crystal & space group & functional & result \\
\hline
orthorhombic CrO3 & Ama2 & r²SCAN+rVV10 & electron mass (along a) 4.5 m_e; electron mass (along b) 10 m_e; electron mass (along c) 17 m_e \\
monoclinic CoGa & C2/m & r2SCAN & bulk modulus 156 GPa \\